1. Al (single atom) / free-standing pristine 1L 1H-NbS2: rev-vdW-DF2 (remark: the same calculation in r2SCAN+rVV10 missed its lab check) −ΔE_ads at the most stable site, relative to the free atom 3.83 eV, saddle-point energy for permeation relative to the free atom -0.90 eV, formation energy at the most stable site, referenced to bulk Al -0.48 eV, E_f of the penetration transition state (μ_Al = bulk Al) 2.44 eV
2. single Sb atom on freestanding pristine graphene: r2SCAN+rVV10 (remark: this method missed its lab check) −ΔE_ads at the most stable site, relative to the free atom 0.17 eV, saddle-point energy for permeation relative to the free atom 11.52 eV, formation energy at the most stable site, referenced to bulk Sb 2.62 eV, E_f of the penetration transition state (μ_Sb = bulk Sb) 14.32 eV
3. single Ti atom on freestanding h-BN monolayer with a 21.8° tilt grain boundary of pentagon-heptagon (5-7) pairs containing B-B bonds: RPBE on r2SCAN+rVV10 geometries (remark: the same calculation in r2SCAN+rVV10 missed its lab check) −ΔE_ads at the most stable site, relative to the free atom 0.94 eV, saddle-point energy for permeation relative to the free atom 1.02 eV, relative energy of the deepest site (zero: adatom on pristine sheet) -0.57 eV, energy at the top of the pass-through path measured from the adatom state on the pristine monolayer 1.39 eV
4. single Sn adatom on a free-standing h-BN monolayer containing a single N vacancy: rev-vdW-DF2 on r2SCAN+rVV10 geometries (remark: the same calculation in r2SCAN+rVV10 missed its lab check) −ΔE_ads at the most stable site, relative to the free atom 2.68 eV, saddle-point energy for permeation relative to the free atom 2.59 eV, relative energy of the deepest site (zero: adatom on pristine sheet) -2.16 eV, energy at the top of the pass-through path measured from the adatom state on the pristine monolayer 3.11 eV
5. single Sc atom on freestanding monolayer h-BN with a tetravacancy (one N and its three nearest neighbours missing): rev-vdW-DF2 on r2SCAN+rVV10 geometries (remark: the same calculation in r2SCAN+rVV10 missed its lab check) −ΔE_ads at the most stable site, relative to the free atom 10.97 eV, saddle-point energy for permeation relative to the free atom -10.95 eV, relative energy of the deepest site (zero: adatom on pristine sheet) -10.44 eV, energy at the top of the pass-through path measured from the adatom state on the pristine monolayer -10.42 eV
6. Ru in P63/mmc, N-N pair (interstitial N), 96-site supercell, 3.54 Å apart, sharing 1 host neighbour, each N beside 6 Ru: PBEsol on rescaled r2SCAN geometries (remark: not checked against measurements) E_bind (> 0 attractive, < 0 repulsive) -0.132 eV
7. one Sb atom on free-standing pristine monolayer GaS: HSE06+rVV10 on r2SCAN+rVV10 geometries (remark: the same calculation in r2SCAN+rVV10 missed its lab check) −ΔE_ads at the most stable site, relative to the free atom 0.22 eV, saddle-point energy for permeation relative to the free atom 2.30 eV
8. Co in Fm-3m, pair of O atoms occupying interstitial sites, 108-site cell, d(O–O) = 4.30 Å, no bridging host atom, both O 6-fold coordinated by Co, FM configuration: r2SCAN meta-GGA (remark: not checked against measurements; r2SCAN overstates cobalt's moment) E_bind (> 0 attractive, < 0 repulsive) 0.018 eV